Simulation summary

1. Sc2Ti2Ni8Al3Ga in Cm: SevenNet-0 (machine-learned potential) polycrystalline transverse sound velocity 2.545 km/s, elastic-constant Debye temperature TD 354.6 K
2. SrPtIn in P31m, trigonal, In-site Pb (Pb_In), 1 in 9: HSE12 D(E) averaged from about 0.4 eV below to about 0.4 eV above EF 0.373 states/eV per atom
3. Sr19YAg8Zn4 in Cm: HSE06 D(E) averaged from about 0.4 eV below to about 0.4 eV above EF 0.681 states/eV per atom
4. MnCN2 in R-3m, rhombohedral, N-site As (As_N), 1 in 16: r²SCAN+rVV10 net spin magnetic moment per cell 0.000 μB, largest atomic spin magnetic moment 4.375 μB
5. Ta3WCo8 in P3m1, trigonal, Ta-site Ti (Ti_Ta) (next to 12 Co, 1 Ta and 3 W), 1 in 9: r²SCAN+SOC D(E) averaged from about 0.4 eV below to about 0.4 eV above EF 1.367 states/eV per atom
6. Sr2PdIn2, thin (001)-oriented layer, about 11 Å thick (on the ordered crystal's own axes), with Al for the outermost In: PBEsol mean NN distance 2.818 angstrom, vertical distance between the top and bottom atoms 8.215 angstrom, substituent–host nearest-neighbor distance in the film 2.439 angstrom
7. ordered In0.625Ga0.375Se0.625S0.375 in P3m1, trigonal, Ga-site Hg (Hg_Ga) (site 2 of 3), 16.7% Hg: r²SCAN+D3(BJ)-ATM (remark: doubtful) net spin magnetic moment per cell 0.102 μB, largest atomic spin magnetic moment 0.033 μB
8. PbAl2ZrO6 in P-3m1, (11-20) surface, 3.4 Å film: PBEsol surface energy per unit area 0.4 J/m^2
9. LuSeO3Cl in Pnma, orthorhombic: HSE06 calculated band gap 6.1 eV
10. NbSe2IBr in P-1: rVV10 CBM effective mass 1.04 m0
11. ordered Rb0.5K0.5MgBi in P4mm, tetragonal, neutral Mg vacancy (V_Mg), 24-atom cell, from the pure elements: PET-OMat-S (machine-learned potential) E_form 1.9 eV
12. Zr2TaSe6 in C2/m, monoclinic, free-standing 2D crystal, 1 layer: r²SCAN calculated band gap 0.0 eV
13. Ti16Cu2Ag9 in Fmm2, orthorhombic, middle pair: EAM (force field) energy change ΔE on forming the pair from isolated defects -0.006 eV
14. CoAlF6 (10-10) surface in R-3, rhombohedral, 4.3 Å film: r²SCAN+rVV10 net magnetization 0.5 μB/atom
15. Co5Pt6Ni (001) surface in Immm, orthorhombic, 5.6 Å film: PBEsol surface energy per unit area 2.7 J/m^2
16. CaP2N4 in Cc, monoclinic, P-site Mo (Mo_P) (site 2 of 2), 1 in 8: rev-vdW-DF2 (remark: doubtful: differences from other cells or methods may come from unequal k-meshes, smearings or other settings) largest atomic spin magnetic moment 0.659 μB
17. Hf2Zr2SnS10 in C2/m, monoclinic, free-standing 2D crystal, 2 layers: rVV10 CBM effective mass 0.47 m0
18. Pd5Au2Al in I4/mmm, tetragonal, neutral Pd vacancy (V_Pd) (next to 4 Al and 8 Pd), 32-atom cell: HSE06 D(E) averaged from about 0.4 eV below to about 0.4 eV above EF 0.387 states/eV per atom
19. Y5Ru2O12 in C2/m, monoclinic: HSE06 net magnetization 0.3 μB/atom
20. YbPd2Si in Pnma, (010) surface, 6.9 Å film: optPBE-vdW E_vac − EF 4.2 eV
21. KRhSe2 in R-3m, (11-20) surface, 9.6 Å film: r²SCAN calculated lowest direct bandgap 0.387 eV
22. Zr4In2N (001) surface in I41/amd, tetragonal, 13.8 Å film: HSE06 E_vac − EF 3.9 eV
23. CaSc2Pd2 in P4/mbm: WC D(E) averaged from about 0.4 eV below to about 0.4 eV above EF 0.853 states/eV per atom
24. RbBS2 (10-10) surface in R-3c, rhombohedral, 7.6 Å film: HSE06 calculated band gap 3.8 eV